First-principles data

According to transition-state theory on rev-vdW-DF2//r2SCAN+rVV10, RuO4 adsorbed on a full inhibitor layer of methanethiol (bound by MeSH → CH3S* + ½ H2; 6.2 per nm²) on bare TiN(100) (1.78 nm² cell) (remark: not checked against measurements; with estimated vibrations) has a Arrhenius activation energy of molecular desorption (250 °C) of 1.43 eV, a log10 of the rate constant of molecular desorption in s⁻¹ (150 °C) of 0.8, a log10 of the rate constant of molecular desorption in s⁻¹ (250 °C) of 4.0 and a log10 of the rate constant of molecular desorption in s⁻¹ (350 °C) of 6.2.

According to transition-state theory on optB88-vdW//r2SCAN+rVV10, tetrakis(dimethylamido)hafnium adsorbed on a full inhibitor layer of (3-aminopropyl)triethoxysilane (bound by APTES + H* → SiC7H18NO2* + C2H6O; 1.7 per nm²) on amorphous HfO2 with 6.7 OH per nm² (1.19 nm² cell) (remark: not checked against measurements; one patch of a glass that a learned potential made; with estimated vibrations) has a Arrhenius activation energy of molecular desorption (250 °C) of 1.08 eV, a log10 of the rate constant of molecular desorption in s⁻¹ (150 °C) of 6.2, a log10 of the rate constant of molecular desorption in s⁻¹ (250 °C) of 8.7 and a log10 of the rate constant of molecular desorption in s⁻¹ (350 °C) of 10.3.

According to transition-state theory on optB88-vdW//r2SCAN+rVV10, WF6 adsorbed on clean (110) facet of W (1.13 nm² supercell) (remark: not checked against measurements; a lower, reacted state exists) has a Arrhenius activation energy of molecular desorption (250 °C) of 1.65 eV, a log10 of the rate constant of molecular desorption in s⁻¹ (150 °C) of -2.7, a log10 of the rate constant of molecular desorption in s⁻¹ (250 °C) of 1.1, a log10 of the rate constant of molecular desorption in s⁻¹ (350 °C) of 3.7 and a log10 of the rate constant of molecular desorption in s⁻¹ (450 °C) of 5.5.

At the transition-state theory on r2SCAN+rVV10 level, MoCl5 adsorbed on a full inhibitor layer of aniline (bound by aniline → C6H6N* + ½ H2; 4.0 per nm²), less one molecule per cell, on Ru(0001)-(2×2)-O (0.25 ML, hcp sites) (1.76 nm² supercell) (remark: not checked against measurements; with estimated vibrations) shows a Arrhenius activation energy of molecular desorption (400 °C) of 3.62 eV, a log10 of the prefactor of molecular desorption in s⁻¹ (400 °C) of 18.8, a log10 of the rate constant of molecular desorption in s⁻¹ (250 °C) of -16.1, a log10 of the rate constant of molecular desorption in s⁻¹ (400 °C) of -8.3 and a log10 of the rate constant of molecular desorption in s⁻¹ (550 °C) of -3.4.

According to transition-state theory on HSE06-D3(BJ)//r2SCAN+rVV10, H2 adsorbed on a full inhibitor layer of butanoic acid (bound by nPrCOOH + OH* → C4H7O2* + H2O; 3.4 per nm²) on a-SiO2 (4.1 OH/nm²) (1.45 nm² supercell) (remark: r2SCAN+rVV10 missed its lab check on layers' densities and losses; one patch of a glass that a learned potential made; the slab has a lower form) has a Arrhenius activation energy of molecular desorption (250 °C) of 0.03 eV, a log10 of the rate constant of molecular desorption in s⁻¹ (150 °C) of 12.4, a log10 of the rate constant of molecular desorption in s⁻¹ (250 °C) of 12.5, a log10 of the rate constant of molecular desorption in s⁻¹ (350 °C) of 12.5 and a log10 of the rate constant of molecular desorption in s⁻¹ (450 °C) of 12.5.